Computed values

Formula	Space group	System	Method	Remark	Bulk resistivity at room temperature [μΩ-cm]
SnRh7	Fm-3m, no. 225	-	r2SCAN	-	9.8
AgMo3	Immm, no. 71	-	r2SCAN	-	35.8
AlZrSr2O6	Fm-3m, no. 225	-	PBEsol	-	34.4
AlTi4	I4/m, no. 87	-	PBEsol	doubtful	115.1
La2Y2O	P4/mmm, no. 123	-	PBEsol	-	75.6
Ru2PtTi	P4/mmm, no. 123	in the unit cell of TiPtNi2	PBEsol	-	10.4
Nb2ZrC3	Immm	-	PBEsol	-	19.7
NbTaGe2Si2	C2/m, no. 12	-	PBEsol	-	11.0
SnAu2Pd2	I4/mmm, no. 139	in the unit cell of Pd2Au2Al	r2SCAN	-	6.0
WNbSiGe	Pmm2	-	PBEsol	-	27.2
Cd2CaSr	Amm2, no. 38	-	PBEsol	-	34.3
Al2Na5	R-3m, no. 166	-	PBEsol	-	41.0
Rh3La2Ge	R-3m, no. 166	-	r2SCAN	-	29.1
CaMg3	I4/mmm, no. 139	-	r2SCAN	-	10.8
Ru3W	I4/mmm, no. 139	-	r2SCAN	-	14.4
AlAuZnCa	Cmc2_1, no. 36	-	r2SCAN	-	19.1
Al2NbNi	P4/mmm, no. 123	-	r2SCAN	-	15.8
Al4CuIr3	P4/mmm, no. 123	-	PBEsol	-	13.7
ZnNiPtCd	I-4m2, no. 119	-	r2SCAN	-	5.1
Ta3Ti3C4Si2	P3m1, no. 156	-	r2SCAN	-	28.0
AgRh2Sc	P4/mmm, no. 123	-	r2SCAN	-	30.0
CuZr3Hf2	P4/mmm, no. 123	-	r2SCAN	-	59.1
GaMgLi2	Fm-3m, no. 225	-	PBEsol	-	10.7
Al3CuY3Ge2	P-62m, no. 189	-	PBEsol	-	38.4